DFT results

With ωB97X-D3(BJ), we obtain for gaseous W(CO)4(NH3)⁺ (doublet, cation of: amminetetracarbonyltungsten) a highest Hirshfeld spin population on one carbonyl ligand of 0.18 and a spin population on the ammine ligand from Hirshfeld analysis of 0.02.
With ωB97X-D3(BJ), we obtain for gaseous Mn(MeCp)(CO)3⁻ (doublet, anion of: tricarbonyl(methylcyclopentadienyl)manganese) (remark: a structure keeps a stray imaginary mode; the ion is at best metastable) a highest Hirshfeld spin population on one carbonyl ligand of 0.09.
Calculations on gaseous W(CO)5(NCMe)⁺ (doublet, cation of: (acetonitrile)pentacarbonyltungsten) with ωB97X-D3(BJ) yield a highest Hirshfeld spin population on one carbonyl ligand of 0.13 and a Hirshfeld spin population on the acetonitrile ligand of 0.06.
Calculations on gaseous W(CO)3(NH3)⁺ (doublet, cation of: amminetricarbonyltungsten) with ωB97X-D3(BJ) yield a highest Hirshfeld spin population on one carbonyl ligand of 0.14 and a spin population on the ammine ligand from Hirshfeld analysis of 0.03.